compound & symmetry & system & theory & remark & result \\
\hline
In2PSb (001) surface & P21/m & 10.8 Å film & WC & - & average DOS within approximately ±0.2 eV of the Fermi level 0.398 states/eV per atom \\
intermetallic Pd2CuIn4 (10-11) surface & R-3m & 10.9 Å film & DFT-PBEsol & - & average DOS within approximately ±0.2 eV of the Fermi level 0.385 states/eV per atom \\
TiNb & I4/mmm & (110) surface, 11.4 Å film & DFT-PBEsol & - & average DOS within approximately ±0.2 eV of the Fermi level 1.455 states/eV per atom \\
YCu4P2 & P42/mnm & (001) surface, 5.6 Å film & r²SCAN+SOC & - & average DOS within approximately ±0.2 eV of the Fermi level 0.298 states/eV per atom \\
LaHfAu2Ga2 & P-6m2 & (11-20) surface, 4.4 Å film & DFT-PBEsol & - & average DOS within approximately ±0.2 eV of the Fermi level 1.164 states/eV per atom \\
LaYInGa & - & (110) film, about 8 Å thick & rev-vdW-DF2 & - & average DOS within approximately ±0.2 eV of the Fermi level 1.201 states/eV per atom \\
intermetallic Sc2RhPd (110) surface & P4/mmm & 11.3 Å film & r²SCAN+SOC & - & average DOS within approximately ±0.2 eV of the Fermi level 0.602 states/eV per atom \\
intermetallic LaPdCuSn2 (010) surface & P21/m & 8.9 Å film & DFT-HSE06 & - & average DOS within approximately ±0.2 eV of the Fermi level 0.489 states/eV per atom \\
TiTaMo2 & Cmcm & (010) surface, 8.9 Å film & DFT-r2SCAN & - & average DOS within approximately ±0.2 eV of the Fermi level 1.039 states/eV per atom \\
intermetallic CoAu3Al6 (11-20) surface & P3m1 & 6.3 Å film & DFT-r2SCAN & doubtful & average DOS within approximately ±0.2 eV of the Fermi level 0.421 states/eV per atom \\
intermetallic BaPtIn3 (100) surface & P4/nmm & 4.8 Å film & HSE12s & doubtful & average DOS within approximately ±0.2 eV of the Fermi level 0.472 states/eV per atom \\
intermetallic Sr5CaZn4 & P4/mmm & - & DFT-PBEsol & - & average DOS within approximately ±0.2 eV of the Fermi level 0.775 states/eV per atom; isotropic shear modulus μ (Hill approximation) 15.64 GPa; E_VRH 38.56 GPa; elastic constant C11 41.99 GPa; elastic constant C12 15.79 GPa; elastic constant C13 15.08 GPa \\
Mg4YAg & Pmma & (001) surface, 15.3 Å film & DFT-HSE06 & - & average DOS within approximately ±0.2 eV of the Fermi level 0.504 states/eV per atom \\
intermetallic Ni3AuZn2 & P4/mmm & - & rMS-RPBEl & - & average DOS within approximately ±0.2 eV of the Fermi level 0.444 states/eV per atom \\
intermetallic Mg5Rh4Ga2 (001) surface & P-1 & 7.5 Å film & DFT-PBEsol & - & average DOS within approximately ±0.2 eV of the Fermi level 0.455 states/eV per atom \\
K2NiF4-type potassium tetrafluorocobaltate(II) & - & (001) slab, 6.5 Å film & MS-B86bl & - & average DOS within approximately ±0.2 eV of the Fermi level 0.577 states/eV per atom; spin polarisation near the Fermi level -100 %; largest on-site spin moment 2.730 μB \\
face-centered cubic rhodium (001) surface & - & 13.2 Å film & DFT (LDA) & - & average DOS within approximately ±0.2 eV of the Fermi level 1.445 states/eV per atom \\
RhNi3 & Pmmn & - & DFT-PBEsol & - & average DOS within approximately ±0.2 eV of the Fermi level 1.417 states/eV per atom; spin polarisation near the Fermi level -61.75 %; isotropic shear modulus μ (Hill approximation) 84.97 GPa; E_VRH 227.8 GPa; largest on-site spin moment 0.804 μB; Poisson's ratio ν_H in the Hill approximation 0.340 \\
intermetallic BaMgAg (100) surface & P4/nmm & 7.0 Å film & r²SCAN+SOC & doubtful & average DOS within approximately ±0.2 eV of the Fermi level 0.818 states/eV per atom \\
Nb2PdSi2 & P4/mbm & - & rev-vdW-DF2 & - & average DOS within approximately ±0.2 eV of the Fermi level 0.562 states/eV per atom \\
intermetallic MgAuIn (110) surface & F-43m & 11.4 Å film & TASK & doubtful & average DOS within approximately ±0.2 eV of the Fermi level 0.403 states/eV per atom \\
lanthanum palladium germanide (La2Pd2Ge) & - & (100)-oriented film, about 11 Å thick (on the ordered crystal's own axes), with Y for the outermost La & DFT-HSE06 & - & average DOS within approximately ±0.2 eV of the Fermi level 0.434 states/eV per atom \\
InAlTe3 & R3m & sheet, 2 layers & rVV10 & - & average DOS within approximately ±0.2 eV of the Fermi level 0.397 states/eV per atom \\
intermetallic BaPt2In (11-20) surface & R-3m & 6.9 Å film & DFT-PBEsol & - & average DOS within approximately ±0.2 eV of the Fermi level 0.360 states/eV per atom \\
intermetallic Fe3Co2 & I4/mmm & - & HISS & - & average DOS within approximately ±0.2 eV of the Fermi level 0.178 states/eV per atom; spin polarisation near the Fermi level 14.48 %; largest on-site spin moment 3.335 μB \\
barium strontium copper silicide (BaSrCu2Si2) & - & (11-20)-oriented film, about 8 Å thick & DFT-r2SCAN & - & average DOS within approximately ±0.2 eV of the Fermi level 0.850 states/eV per atom \\
RhIn2 & Fm-3m & (110) surface, 11.1 Å film & DFT-r2SCAN & - & average DOS within approximately ±0.2 eV of the Fermi level 0.492 states/eV per atom \\
LiTl & Pm-3m & - & DFT-r2SCAN & - & average DOS within approximately ±0.2 eV of the Fermi level 0.326 states/eV per atom; average band velocity magnitude at E_F 13.75 10⁵ m/s \\
intermetallic CuInGa3 (010) surface & P21/m & 7.8 Å film & DFT (LDA) & - & average DOS within approximately ±0.2 eV of the Fermi level 0.380 states/eV per atom \\
cadmium antimonide (CdSb2) & P-3m1 & - & r²SCAN+D4 & - & average DOS within approximately ±0.2 eV of the Fermi level 0.407 states/eV per atom \\
ZrTa2WC4 & I-4m2 & - & BEEF-vdW & - & average DOS within approximately ±0.2 eV of the Fermi level 0.352 states/eV per atom \\
intermetallic Ir2Pt (010) surface & Cmcm & 11.6 Å film & DFT-PBEsol & - & average DOS within approximately ±0.2 eV of the Fermi level 1.094 states/eV per atom \\